Within r²SCAN+rVV10, melt-quenched amorphous (HfO₂)₀.₆₄₈(La₂O₃)₀.₁₁₇(TiO₂)₀.₂₃₅ (remark: a learned potential made the glass) is found to have a constant-volume specific heat (harmonic approximation, 500 K) of 0.374 J/(g K) and a constant-volume specific heat (harmonic approximation, 600 K) of 0.386 J/(g K). Within r²SCAN+rVV10, melt-quenched amorphous (SiO₂)₀.₇₅₈(La₂O₃)₀.₁₈₆(B₂O₃)₀.₀₅₆ (remark: a learned potential made the glass) is found to have a constant-volume specific heat (harmonic approximation, 100 K) of 0.215 J/(g K), a constant-volume specific heat (harmonic approximation, 150 K) of 0.314 J/(g K), a constant-volume specific heat (harmonic approximation, 200 K) of 0.394 J/(g K), a constant-volume specific heat (harmonic approximation, 250 K) of 0.458 J/(g K), a constant-volume specific heat (harmonic approximation, 300 K) of 0.511 J/(g K) and a constant-volume specific heat (harmonic approximation, 400 K) of 0.590 J/(g K). a-Fe₇₂Ta₇Si₁₄P₇ (at.%) was studied in DFT (r2SCAN) (remark: a learned potential made the glass; some cells are partly ordered), where its constant-volume specific heat (harmonic approximation, 500 K) equals 0.407 J/(g K) and its constant-volume specific heat (harmonic approximation, 600 K) equals 0.412 J/(g K). melt-quenched amorphous B₄₂C₅₈ (at.%, 1.859 g/cm3) was studied in r²SCAN+rVV10 (remark: a learned potential made the glass), where its constant-volume specific heat (harmonic approximation, 100 K) equals 0.189 J/(g K), its constant-volume specific heat (harmonic approximation, 150 K) equals 0.382 J/(g K), its constant-volume specific heat (harmonic approximation, 200 K) equals 0.590 J/(g K), its constant-volume specific heat (harmonic approximation, 250 K) equals 0.791 J/(g K), its constant-volume specific heat (harmonic approximation, 300 K) equals 0.975 J/(g K) and its constant-volume specific heat (harmonic approximation, 400 K) equals 1.28 J/(g K). Within r²SCAN+rVV10, melt-quenched amorphous Ge₈Si₃₄Se₅₈ (at.%) (remark: a learned potential made the glass) is found to have a constant-volume specific heat (harmonic approximation, 100 K) of 0.229 J/(g K), a constant-volume specific heat (harmonic approximation, 150 K) of 0.287 J/(g K), a constant-volume specific heat (harmonic approximation, 200 K) of 0.324 J/(g K), a constant-volume specific heat (harmonic approximation, 250 K) of 0.348 J/(g K), a constant-volume specific heat (harmonic approximation, 300 K) of 0.363 J/(g K) and a constant-volume specific heat (harmonic approximation, 400 K) of 0.381 J/(g K). melt-quenched amorphous (La₂O₃)₀.₄₀₈(HfO₂)₀.₅₉₂ was studied in r²SCAN+rVV10 (remark: a learned potential made the glass), where its constant-volume specific heat (harmonic approximation, 100 K) equals 0.145 J/(g K), its constant-volume specific heat (harmonic approximation, 150 K) equals 0.206 J/(g K), its constant-volume specific heat (harmonic approximation, 200 K) equals 0.250 J/(g K), its constant-volume specific heat (harmonic approximation, 250 K) equals 0.280 J/(g K), its constant-volume specific heat (harmonic approximation, 300 K) equals 0.301 J/(g K) and its constant-volume specific heat (harmonic approximation, 400 K) equals 0.327 J/(g K). Within r²SCAN+rVV10, melt-quenched amorphous (HfO₂)₀.₇₄₂(Al₂O₃)₀.₁₅₁(Ta₂O₅)₀.₁₀₇ (remark: a learned potential made the glass) is found to have a constant-volume specific heat (harmonic approximation, 500 K) of 0.373 J/(g K) and a constant-volume specific heat (harmonic approximation, 600 K) of 0.387 J/(g K). Within DFT (r2SCAN), a-Ni₈₃Zr₆P₁₁ (at.%) (remark: a learned potential made the glass; some cells are partly ordered) is found to have a constant-volume specific heat (harmonic approximation, 100 K) of 0.233 J/(g K), a constant-volume specific heat (harmonic approximation, 150 K) of 0.313 J/(g K), a constant-volume specific heat (harmonic approximation, 200 K) of 0.356 J/(g K), a constant-volume specific heat (harmonic approximation, 250 K) of 0.380 J/(g K), a constant-volume specific heat (harmonic approximation, 300 K) of 0.394 J/(g K) and a constant-volume specific heat (harmonic approximation, 400 K) of 0.409 J/(g K).